Simulation summary

1. H–I bond scission of HI* to H* + I* over the Al termination of Ni₂Al₃(101̄1): optB88-vdW//rev-vdW-DF2 (remark: the same calculation in rev-vdW-DF2 missed its lab check; the saddle is mainly another motion than the bond's breaking) activation energy from the adsorbed reactant 0.02 eV, ETS − E(gas-phase reactant) -0.44 eV
2. β-ZrF₄ (100) surface, reaction Zr(CH3COO)4* → Zr vacancy + Zr(CH3COO)4(g) at a top Zr atom (originally bonded to 6 F), periodic surface cell, 1.54 nm² in area: r2SCAN+rVV10 (remark: not checked against measurements; a state may be metastable) energy cost of releasing the etch product from the surface into the gas phase 4.45 eV